With PBEsol, we obtain for VFeRu2 in No. 225 a frequency of the lowest Γ-point optical mode (negative values denote imaginary frequencies) of 202.3 1/cm.

With revPBE, we obtain for HfSiO4 in No. 216 a theoretical min. direct gap of 4.898 eV.

With PBEsol, we obtain for AlPtRhFe in No. 47 (under uniaxial strain of +2% in the [010] direction) a volume per atom of 13.6 Å³/atom.

Calculations on InAgSeTe in No. 24 (-0.8% (001) biaxial strain) with PET-OMAD-S (machine-learned potential) yield a volume per atom of 30.0 Å³/atom.